{"compound": "Al₂SeSi(110) slab", "space_group": "I4̄2d", "system": "10.1 Å thick film", "method": "DFT (LDA)", "electron affinity [eV]": 4.7}